Computed values

Li2Mg3As2Te (P4/mmm), lattice fixed to that of Li2Mg3As2Se / GGA-PBE / mean distance to the nearest neighbour: 2.727 Å / mean distance from the Te site to its 6 nearest neighbours: 2.754 Å
CoFeNi2 (P4mm), uniaxial strain ∥ [001]: +2%, transverse dimensions constant / GGA-PBE / mean distance to the nearest neighbour: 2.487 Å / shortest distance from Ni to its first shell of neighbours: 2.486 Å / longest distance from Ni to its first shell of neighbours: 2.543 Å
VHfSi2 (Pmmm), lattice fixed to that of VTiSi2 / DFT-LDA / mean distance to the nearest neighbour: 2.525 Å / mean distance from the Hf site to its 12 nearest neighbours: 2.657 Å
GeBi2Te4, nanosheet / GGA-PBEsol / mean distance to the nearest neighbour: 3.006 Å / height between the outermost atoms: 10.94 Å / lattice constant a: 4.294 Å / mean distance from the Ge site to its 6 nearest neighbours: 2.972 Å
MgCdZn2Te4 (Cm), +1.5% biaxial strain in the (001) plane, other dimensions held / r²SCAN / mean distance to the nearest neighbour: 2.717 Å / shortest distance from Zn to its first shell of neighbours: 2.665 Å / longest distance from Zn to its first shell of neighbours: 2.704 Å
ordered AlAs0.5P0.5 (P3m1), +3% equibiaxial strain in (10-10), other strain components zero / GGA-PBE / mean distance to the nearest neighbour: 2.453 Å / shortest distance from As to its first shell of neighbours: 2.483 Å / longest distance from As to its first shell of neighbours: 2.552 Å
BaHg2As2 (I4/mmm), uniaxial strain ∥ [110]: +2.4%, transverse dimensions constant / GGA-PBEsol / mean distance to the nearest neighbour: 2.911 Å / shortest distance from Hg to its first shell of neighbours: 2.896 Å / longest distance from Hg to its first shell of neighbours: 3.289 Å
T′-neodymium cuprate (I4/mmm), applied [100]–[001] shear of +5.4% / GGA-PBE / mean distance to the nearest neighbour: 2.165 Å / shortest distance from O to its first shell of neighbours: 1.976 Å / longest distance from O to its first shell of neighbours: 2.354 Å
TlI (thallium iodide), nanosheet, +0.5% in-plane biaxial strain / GGA-PBE / mean distance to the nearest neighbour: 3.332 Å / height between the outermost atoms: 3.334 Å / shortest distance from Tl to its first shell of neighbours: 3.332 Å / longest distance from Tl to its first shell of neighbours: 3.559 Å
Ta2Hf2CN3 (P-6m2), lattice fixed to that of Ta2Nb2CN3 / GGA-PBE / mean distance to the nearest neighbour: 2.207 Å / mean distance from the Hf site to its 6 nearest neighbours: 2.237 Å
La2LuScO6 (Cm), lattice fixed to that of La2YLuO6 / GGA-PBE / mean distance to the nearest neighbour: 2.228 Å / mean distance from the Sc site to its 4 nearest neighbours: 2.101 Å
MnP-type palladium monogermanide (Pnma), uniaxial strain ∥ [100]: +1%, transverse dimensions constant / GGA-PBE / mean distance to the nearest neighbour: 2.525 Å / shortest distance from Ge to its first shell of neighbours: 2.525 Å / longest distance from Ge to its first shell of neighbours: 3.008 Å